B3LYP-D4/C-PCM with no outer waters run on [Pd(C3H2O4)(H2O)2] species in an aqueous medium, square planar, singlet, ligand bound by 2 carboxyl O; ligand, in any protonation state: malonate finished: length of the bond between Pd and the carboxyl O of the ligand = 1.984 angstrom, Pd–OH2 bond length = 2.084 angstrom
r2SCAN run on germanium (Ge) [#227], fully relaxed (001)[100] shear deformation finished: shear stress based on instantaneous area at a shear strain γ of 1.4% = 0.93 GPa, shear stress based on instantaneous area at a shear strain γ of 3.5% = 2.32 GPa, shear stress based on instantaneous area at a shear strain γ of 7% = 4.54 GPa, shear stress based on instantaneous area at a shear strain γ of 10.5% = 6.65 GPa, shear stress based on instantaneous area at a shear strain γ of 14% = 8.24 GPa, shear stress based on instantaneous area at a shear strain γ of 17.5% = 9.49 GPa